{"compound": "SnSSe", "space_group": "#156", "method": "PBE+D3(BJ)", "volume [Å³/atom]": 24}
{"compound": "strontium titanium iron oxide Sr2TiFeO6", "space_group": "#123", "system": "In atom occupying a Ti lattice site (InTi), substitution level 1/4", "method": "GGA-PBEsol", "unit-cell parameter a [Å]": 3.878, "unit cell dimension c [Å]": 7.699, "average nearest-neighbor distance at the 6-coordinate dopant site [Å]": 2.089, "relative change in volume per atom [%]": 2.360}
{"compound": "hafnium tin sulfide Hf2SnS6", "space_group": "#12", "system": "isolated sheet, 2-layer-thick film", "method": "r2SCAN+D3(BJ)", "EA [eV]": 5.5}
{"compound": "Ge2SiC (11-20)", "space_group": "#156", "system": "film 8.8 angstroms in thickness", "method": "GGA-PBEsol", "EA [eV]": 4.5}
{"compound": "indium telluride InTe", "space_group": "#187", "system": "isolated sheet, 2-layer-thick film", "method": "DFT-LDA", "remark": "doubtful", "me* [mₑ]": 0.12}
{"compound": "As3P (10-11)", "space_group": "#166", "system": "film 16.2 angstroms in thickness", "method": "SCAN", "electron work function [eV]": 4.5}
{"compound": "Ni3Sn4", "space_group": "C2/m", "system": "(110) surface, 7.8 Å film", "method": "GGA-PBE", "γ_surf [J m-2]": 1.0}
{"compound": "AgHF2", "space_group": "R-3m", "system": "(10-10) surface, 5.6 Å film", "method": "GGA-PBE", "EA [eV]": 5.3}